First-principles data

thulium orthovanadate (No. 141), (110) surface, 5.0 Å thick film; HSE06; ionization energy: 8.76 eV
ordered Mg$_{0.2}$Cd$_{0.8}$O (No. 87), (001) surface, 4.6 Å thick film; HSE12; ionization energy: 5.74 eV
Si$_2$Te, 2D form; N12-SX; ionization energy: 4.23 eV
Ge$_2$Sb$_2$SeTe$_4$ (No. 8), (010) surface, 11.8 Å thick film; HSEsol; ionization energy: 4.99 eV
indium sulphide (No. 55), 2D form, 2 monolayers; HISS; ionization energy: 7.23 eV
MgYAlGe$_2$ (No. 156), (11$\bar{2}$0) surface, 4.2 Å thick film; PBEsol; ionization energy: 4.18 eV
RbNaPb$_2$As$_2$ (No. 156), (11$\bar{2}$0) surface, 10.7 Å thick film; PBEsol; ionization energy: 3.38 eV
KAuS$_3$ (No. 15), (001) surface, 3.4 Å thick film; HISS; ionization energy: 5.87 eV
HCdOF, (010) film, about 11 Å thick (on the ordered crystal's own axes), with Br for the outermost F; PBEsol; ionization energy: 6.38 eV
Bi2OS2 (C2/m), sheet, 2 layers; HSE06+D3; ionization energy: 5.73 eV
LISe (No. 166), (11$\bar{2}$0) surface, 11.7 Å thick film; r2SCAN; ionization energy: 5.66 eV
Gd$_2$SCl$_4$ (No. 15), (001) surface, 10.3 Å thick film; HISS; ionization energy: 8.78 eV
Mg2Cd3Se2Te3 (Imm2), (010) surface, 4.5 Å film; LDA; ionization energy: 5.76 eV
Pb2CdSSe2 (I4mm), (110) surface, 11.9 Å film; WC; ionization energy: 4.54 eV
CdZn2Se2Te (P3m1), (11-20) surface, 8.4 Å film; r2SCAN; ionization energy: 5.81 eV
scheelite-type lithium scandium tetrafluoride, (001) surface, 5.0 Å thick film; r2SCAN; ionization energy: 9.60 eV
BiInS$_3$ (No. 62), (001) surface, 13.0 Å thick film; r2SCAN+SOC; ionization energy: 6.17 eV
ZnSnSbBi (No. 160), (11$\bar{2}$0) surface, 9.1 Å thick film; HSE06 (remark: doubtful: this k-mesh is coarse for a metal); ionization energy: 4.53 eV
SrCoO$_6$At (No. 149), (11$\bar{2}$0) surface, 5.2 Å thick film; PBEsol; ionization energy: 5.39 eV
Pb2HgF6 (Immm), (001) surface, 12.2 Å film; HSE06; ionization energy: 7.22 eV
BeCdSn$_2$As$_4$ (No. 82), (100) surface, 5.8 Å thick film; PBEsol; ionization energy: 4.80 eV
AlBAs2 (R3m), (11-20) surface, 7.3 Å film; optB88-vdW; ionization energy: 5.33 eV
Pb$_3$Sn$_2$Se$_5$, (010)-oriented film, ≈9-Å-thick layer, film plane {100} in the underlying cubic frame; LDA; ionization energy: 4.40 eV
CaCl2 (P42/mnm), (101) surface, 13.9 Å film; mBEEF; ionization energy: 7.82 eV
HfWO$_4$ (No. 109), (110) surface, 9.6 Å thick film; HSE06; ionization energy: 4.69 eV
cesium manganese tribromide (No. 194), (10$\bar{1}$0) surface, 6.5 Å thick film; r2SCAN+rVV10 (remark: not the ground state); ionization energy: 5.12 eV
Nb$_2$Sn$_3$S$_{10}$ (No. 12), 2D form, 2 monolayers; r2SCAN+D3(BJ); ionization energy: 5.87 eV
Mo2SSeTe2 (C2/m), freestanding sheet, 1-layer; r2SCAN+D3(BJ) (remark: doubtful); ionization energy: 5.87 eV
SrH$_4$N$_2$ (No. 141), (001) surface, 13.6 Å thick film; WC; ionization energy: 3.92 eV
Na$_2$LiCoH$_6$, (110)-oriented film, ≈7-Å-thick layer; mTASK; ionization energy: 4.29 eV
V2MnBr6 (C2/m), sheet, 2 layers; r2SCAN+rVV10 (remark: not the ground state); ionization energy: 5.29 eV
WMo$_3$Se$_4$Te$_4$ (No. 8), 2D form, 3 monolayers; HSEsol (remark: doubtful); ionization energy: 5.91 eV